First-principles data

Ag₃F₁₀Li₂Ni₂ [I4/mmm] was studied in r²SCAN+U, where its density equals 5.25 g/cm³ and its signed distance to the hull of all other phases (positive above) equals 82 meV/atom.